Simulation summary

Compound	System	Method	Remark	Result
oxidation of the Ge-H bond of Ge(SiH3)3-H (SiGe cluster model) by H2O2(aq) with HF(aq)	concerted oxidation pathway, 3 extra explicit waters, 1 mol L⁻¹ pre-associated etchant	ωB97M-V/C-PCM//B3LYP-D4	this method missed its lab check; B3LYP-D4 and ωB97M-V disagree, so the saddle may be misplaced; probably too high, as this functional overestimates saddles with a long O-O bond; ωB97M-V's barriers for Ge and SiGe are far above those from measured etch rates	Gibbs energy of activation at 25 °C taken as the largest increase from the reactants or any preceding minimum 154.2 kJ/mol; lg(k/s⁻¹) per bond from Eyring theory at 25 °C and c(preassociated etchant) = 1 mol/L -14.2
hydrolytic cleavage in water of the silicon–fluorine bond on a halogen-etched silicon surface modeled as a Si(SiH3)3–F cluster	associative mechanism in pure water, 6 extra explicit H2O, alternative to the lowest-energy path found	ωB97M-V/C-PCM//B3LYP-D4	this method missed its lab check; rough, as a constrained structure stands in for a saddle	Gibbs energy of activation at 25 °C taken as the largest increase from the reactants or any preceding minimum 70.6 kJ/mol
aqueous-phase H2F3⁻ attack cleaving the B–O linkage of a BF2-OSi(OH)3 cluster representing borosilicate glass	microsolvated by 3 extra waters, 1 mol/L etchant, associative route	ωB97M-V/SMD//B3LYP-D4	this method missed its lab check	maximum Gibbs energy rise from the reactants or any on- or off-path minimum to a later transition state at 25 °C 91.1 kJ/mol; decadic logarithm of the Eyring–Polanyi rate per bond in s⁻¹ at 25 °C with etchant at 1 mol dm⁻³ -3.2; log10 k_Eyring (second order, per bond, k in L mol⁻¹ s⁻¹, dilute limit, 25 °C) 8.7
the aqueous cleavage of the Hf-N bond of Hf(OH)3-NHHf(OH)3 (a cluster model of the oxidised surface of a nitride of Hf) by HF	3 further explicit waters, etchant at 1 mol/L, a path on which the metal first binds the new group	r²SCAN-D4/SMD//B3LYP-D4	this method missed its lab check; the metal has fewer neighbors than in many solids, so may react far more easily than its film; the metal may hold too few waters; ωB97M-V's barriers on metals are below measured ones; forms with a further bridge, which can be much lower, were left out	Gibbs energy of activation at 25 °C taken as the largest increase from the reactants or any preceding minimum 57.6 kJ/mol; decadic logarithm of the Eyring–Polanyi rate per bond in s⁻¹ at 25 °C with etchant at 1 mol dm⁻³ 2.7
aqueous-phase hydrolysis of the Al-N linkage by water in the Al(OH)2(H2O)-NH2 cluster representing AlN	hydrolysis in pure water, 3 additional explicit water molecules	ωB97M-V/SMD//B3LYP-D4	this method missed its lab check; the metal has fewer neighbors than in many solids, so may react far more easily than its film; the metal may hold too few waters; ωB97M-V's barriers on metals are below measured ones	Gibbs energy of activation at 25 °C taken as the largest increase from the reactants or any preceding minimum 34.3 kJ/mol; log10 of the Eyring rate constant per bond (s⁻¹) in pure water at 25 °C 6.8
aqueous cleavage of the Si-O bond of Si(OH)3-OSO2OH (a cluster model of SiO2 in sulfuric acid) by H3PO4 with H3O⁺	1 M pre-complexed etchant, +3 explicit H2O, associative route, alternative to the lowest route found	LC-ωPBE-D3(BJ)/SMD//B3LYP-D4	this method missed its lab check	Gibbs energy of activation at 25 °C taken as the largest increase from the reactants or any preceding minimum 45.7 kJ/mol
the aqueous cleavage of the Zn-O bond of Zn(OH)(H2O)2-OIn(OH)2(H2O) (a cluster model of an oxide of In, Ga, Zn or Sn, such as IGZO or ITO) by HF with H3O⁺	3 further explicit waters, etchant at 1 mol/L, its parts already together, an alternative to the lowest path found, a path on which the metal first binds the new group	PBE0-D3(BJ)/SMD//B3LYP-D4	this method missed its lab check; the metal has fewer neighbors than in many solids, so may react far more easily than its film; the metal may hold too few waters; ωB97M-V's barriers on metals are below measured ones; forms with a further bridge, which can be much lower, were left out	Gibbs energy of activation at 25 °C taken as the largest increase from the reactants or any preceding minimum 20.0 kJ/mol
reaction of the HF2⁻ anion with Ge(OH)3–OGe(OH)3 (model compound for GeO2) that cleaves the Ge–O linkage in water	microsolvated by 6 extra waters, 1 mol/L etchant, associative route	LC-ωPBE-D3(BJ)/SMD//B3LYP-D4	this method missed its lab check	Gibbs energy of activation at 25 °C taken as the largest increase from the reactants or any preceding minimum 19.7 kJ/mol; decadic logarithm of the Eyring–Polanyi rate per bond in s⁻¹ at 25 °C with etchant at 1 mol dm⁻³ 9.3
silicon nitride wet-etch step in which H2O cleaves the Si-N bond of the model cluster SiF3-NHSiH3 in aqueous solution	no extra explicit H2O, [etchant] = 1 M, alternative associative pathway, not the lowest found	ωB97M-V/C-PCM//B3LYP-D4	this method missed its lab check; ωB97M-V's Si-N barriers are far below those from measured etch rates	Gibbs energy of activation at 25 °C taken as the largest increase from the reactants or any preceding minimum 104.1 kJ/mol
reaction of the OH⁻ anion with InF2(H2O)–NHIn(OH)2(H2O) (model compound for InN) that cleaves the In–N linkage in water	hydrolysis reaction, 3 additional explicit waters, etchant concentration 1 mol/L	ωB97M-V/SMD//B3LYP-D4	this method missed its lab check; the metal has fewer neighbors than in many solids, so may react far more easily than its film; the metal may hold too few waters; ωB97M-V's barriers on metals are below measured ones; forms with a further bridge, which can be much lower, were left out	Gibbs energy of activation at 25 °C taken as the largest increase from the reactants or any preceding minimum 62.9 kJ/mol; decadic logarithm of the Eyring–Polanyi rate per bond in s⁻¹ at 25 °C with etchant at 1 mol dm⁻³ 1.8
water-induced Ge–Ge bond scission in the Ge(GeH3)(OH)2-GeH3 cluster model of germanium in aqueous solution	1 further explicit water, in pure water, an alternative to the lowest path found, direct path with no adduct	r²SCAN-D4/SMD//B3LYP-D4	this method missed its lab check; ωB97M-V's barriers for Ge and SiGe are far above those from measured etch rates	Gibbs energy of activation at 25 °C taken as the largest increase from the reactants or any preceding minimum 151.2 kJ/mol
wet etching of the Si-O bond of SiF3-OAl(OH)3⁻ by HF2⁻ (cluster model of a silicate of Al)	microsolvated by 3 extra waters, 1 mol/L etchant, associative route	ωB97M-V/C-PCM//B3LYP-D4	this method missed its lab check; continuum solvation is poor at so high a charge; another path, with a much lower barrier, may be taken instead; the metal has fewer neighbors than in many solids, so may react far more easily than its film; the metal may hold too few waters; forms with a further bridge, which can be much lower, were left out	Gibbs energy of activation at 25 °C taken as the largest increase from the reactants or any preceding minimum 36.5 kJ/mol; decadic logarithm of the Eyring–Polanyi rate per bond in s⁻¹ at 25 °C with etchant at 1 mol dm⁻³ 6.4